Simulation summary

monoclinic ZrO2 in P21/c, Al on Zr's site next to interstitial H, charge -1, spin 1/2, about C1 symmetry, nucleus: Zr with 7 O at 2.05 to 2.30 Å, 5.79 Å from the atom with the most spin | DD-PBE0 on HSE06 geometries (remark: hardly checked against measurements for such a metal; this charge is never the stable one; much of the isotropic part may be the PAW potential's error; the isotropic part is numerically unsure by about 3 MHz; the orbital term is left out, and may be large; the isotropic part lacks core polarization) | isotropic ⁹¹Zr hyperfine coupling a: -6.58 MHz
isolated In atom on pristine Pnma-NiSi(010) (b < a, c) | transition-state theory on r2SCAN+rVV10 (remark: this method missed its lab check on barriers; probably depends on the cell's size; the thin slab distorts; the surface is metastable, as it has a lower form) | rate per path of hopping in the easiest direction (25 °C): 12000 s⁻¹ | rate per path of hopping in the easiest direction (100 °C): 550000 s⁻¹ | rate per path of hopping in the easiest direction (250 °C): 4.3e+07 s⁻¹ | rate per path of hopping in the easiest direction (400 °C): 4.8e+08 s⁻¹
wurtzite CaO with 8 Zn on Ca sites in a 16-formula-unit supercell, one quasi-random cell, stress-free | HSE06 on r2SCAN+rVV10 geometries (remark: not checked against measurements; the wurtzite cell's phonons weren't tested) | energy relative to the rock-salt phase: -22.9 meV per formula unit
aqueous conversion of [Cd(C2H5O7P2)(H2O)4]⁻ (octahedral, singlet, ligand bound by 2 phosphoryl O, protonated at alcohol O and phosphoryl O) to [Cd(C2H5O7P2)(H2O)3]⁻ (trigonal bipyramidal, singlet, ligand bound by 2 phosphoryl O, protonated at alcohol O and phosphoryl O), balanced by liquid water; ligand, in any protonation state: 1-hydroxyethane-1,1-diphosphonate | r2SCAN-D4/SMD//B3LYP-D4 with no outer waters (remark: not checked against measurements) | standard Gibbs energy change at 25 °C: 14.6 kJ/mol